Calculated properties

Crystal  Case  Functional  Remark  log₁₀ of the equilibrium fractional surface coverage of the undissociated molecule at 400 °C, reactions excluded
amorphous SiO2 surface with an OH density of 4.1 nm⁻²  MoOF4 adsorbed on a full inhibitor layer of (dimethylamino)trimethylsilane (bound by SiMe3(NMe2) + H* → SiC3H9* + C2H7N; 2.8 per nm²), less one molecule per cell,, 1.45 nm² cell, gas at 10 Pa  transition-state theory on rev-vdW-DF2//r2SCAN+rVV10  not checked against measurements; one patch of a glass that a learned potential made; the slab has a lower form; with estimated vibrations  -8.4